Computed values

Q: What does LDA give for antiperovskite MgCNi3 (-1% biaxial strain in the (001) plane)?
A: The density of states within about 0.2 eV of the Fermi energy is 0.861 states/eV per atom.

Task: estimate the PBEsol result for rock-salt hafnium(IV) carbide (Fm-3m, cubic) (+2% biaxial strain in the (001) plane, other dimensions held).
Answer: density of states within about 0.2 eV of the Fermi energy 0.146 states/eV per atom, Drude ħω_p (rms average over x, y and z) 3.480 eV, Drude plasma frequency for light polarized in the basal plane 3.500 eV, c-axis Drude plasma frequency 3.441 eV, product of resistivity and electron mean free path, averaged over directions 28.26 10⁻¹⁶ Ω m² and ρλ perpendicular to the c-axis 27.96 10⁻¹⁶ Ω m²

Q: What does r2SCAN give for LiPtIn2 (Fm-3m)?
A: The density of states within about 0.2 eV of the Fermi energy is 0.221 states/eV per atom and the Fermi-surface average of vF is 12.19 10⁵ m/s.

Q: What does r2SCAN+rVV10 give for trigonal Ru2Cu (P-3m1, trigonal) (on the lattice of Ru2Ir)?
A: The density of states within about 0.2 eV of the Fermi energy is 1.138 states/eV per atom and the Fermi-surface average of vF is 3.979 10⁵ m/s.

Q: What does LDA give for C54 titanium disilicide?
A: The density of states within about 0.2 eV of the Fermi energy is 0.364 states/eV per atom.

Q: What does LDA give for full-Heusler HfNi2Sn (Fm-3m)?
A: The density of states within about 0.2 eV of the Fermi energy is 0.505 states/eV per atom and the Fermi-surface average of vF is 4.160 10⁵ m/s.

Q: What does r2SCAN give for trigonal SnSi3 (P3m1, trigonal) (on the lattice of GeSi3)?
A: The density of states within about 0.2 eV of the Fermi energy is 0.104 states/eV per atom.

Task: estimate the PBEsol result for rock-salt lanthanum monosulphide (-0.8% biaxial strain in the (001) plane).
Answer: density of states within about 0.2 eV of the Fermi energy 0.548 states/eV per atom, Fermi-surface average of vF 7.161 10⁵ m/s, Drude ħω_p (rms average over x, y and z) 5.922 eV, Drude plasma frequency for light polarized in the basal plane 5.954 eV, c-axis Drude plasma frequency 5.858 eV and product of resistivity and electron mean free path, averaged over directions 10.82 10⁻¹⁶ Ω m²

Task: estimate the LDA result for ReSi (P213).
Answer: density of states within about 0.2 eV of the Fermi energy 0.637 states/eV per atom

Task: estimate the r2SCAN+rVV10 result for tetragonal Ge2SiC (P-4m2, tetragonal) (+1.5% biaxial strain in the (001) plane).
Answer: density of states within about 0.2 eV of the Fermi energy 0.041 states/eV per atom, strain energy per atom 4.988 meV per atom and average of the two in-plane principal stresses (tension taken as positive) 3.184 GPa

In experiments on Cu (Fm-3m), the shear modulus is 45.5 GPa (polycrystal, 291 K, worked, oscillation method), the Young's modulus is 129.8 GPa (fcc), the C11 is 170 GPa (fcc, single crystal, 298 K) and the C12 is 121 GPa (single crystal, 300 K).
Q: What does r2SCAN give for fcc copper?
A: The density of states within about 0.2 eV of the Fermi energy is 0.285 states/eV per atom, the Fermi-surface average of vF is 11.42 10⁵ m/s, the G_VRH is 57.67 GPa, the Hill-averaged Young's modulus is 154.8 GPa, the C11 is 201.9 GPa and the C12 is 144.7 GPa.

Task: estimate the LDA result for Be (P63/mmc).
Answer: density of states within about 0.2 eV of the Fermi energy 0.050 states/eV per atom